DFT results

Crystal	System	Functional	Remark	Hf 4f7/2 relative binding energy (substrate line set to zero) [eV]
hydroxylated monoclinic HfO2(-111) surface (2.3 terminal OH/nm², 2.3 bridging OH/nm²)	surface Hf atom (bonded to 6 O, and to O of the adsorbate; 1.6 Å below the adsorbate-free surface's top heavy atom) beside the adsorbed product of the step O-GaEt2* + H2O → O-GaEt(OH)* + C2H6 (earlier: GaEt3 binds at O-H and loses Et as C2H6), coverage 0.76 per nm²	PBEsol ΔSCF on r2SCAN+rVV10 geometries	its lab check passed, but had no case like this; the product may have lower forms; less sure for a transition metal in a compound	0.14